At the r2SCAN+rVV10 with HSE06 band edges level, hafnium substituting for aluminum in GaAlSb₂ (P4̄m2, No. 115) (an ordered alloy) (remark: this method missed its lab check) shows a maximum stable charge state, q_max of 1 e and a q_min (lowest stable charge state) of 0.00 e. At the rev-vdW-DF2 level, the band of the C-C stretch of CH2 bonded to C and Si (mixed with the rock of CH3 bonded to C; C-C stretch of CH3 bonded to C; the lower in wavenumber of 2 such; one mode per cell) at the reacting site after the step N-H* + Si(nPr)Cl3 → N-Si(nPr)Cl2* + HCl on β-Si₃N₄(0001) with 6.0 NH₂/nm² and 6.0 NH/nm² (1.5 nm² cell) (remark: not checked against measurements; the product may have lower forms) shows an IR intensity per cell with the field normal to the surface of 0.3 km/mol. According to LAK on r2SCAN geometries, a Zn atom (bonded to 4 O; to 5 O without the defect; 2.55 Å from the defect) at an O vacancy with one H 4.2 Å away (charge -1; as H on metal; the missing O was bonded to 2 In and 1 Zn; the metals nearest to the vacant site are In at 1.6 Å, In at 1.8 Å, Zn at 2.2 Å, Zn at 2.6 Å and In at 3.4 Å) in underdense amorphous InGaZnO₄ of density 5.24 g/cm³ (remark: such values missed their lab check; a learned potential made the glass; metals trap two of the electrons, and in HSE06 such forms are almost never as stable as charge +1) has a nuclear quadrupole coupling constant C_Q of ⁶⁷Zn of -21.4 MHz. At the HSE06 on r2SCAN geometries level, an H on metal at interstitial H (charge -1) in amorphous In-Ga-Zn-O (In:Ga:Zn = 2:1:2) (remark: such values missed their lab check, which had only other elements; a learned potential made the glass; some sites aren't minima in HSE06; some sites include a lasting rearrangement of the glass; most sites probably have a lower form) shows an unsigned quadrupolar coupling C_Q of the ²H nucleus, average of 28 sites of 0.058 MHz, an unsigned quadrupolar coupling C_Q of the ²H nucleus, lowest value among 28 sites of 0.037 MHz, an unsigned quadrupolar coupling C_Q of the ²H nucleus, greatest value among 28 sites of 0.087 MHz, a spread (1 s.d.) in the absolute value of the nuclear quadrupole coupling constant C_Q of ²H among 28 sites of 0.015 MHz, a ⟨abs(C_Q)⟩ of ²H over 3 sites bonded to 2 Ga of 0.070 MHz and a ⟨abs(C_Q)⟩ of ²H over 5 sites bonded to 2 In of 0.047 MHz.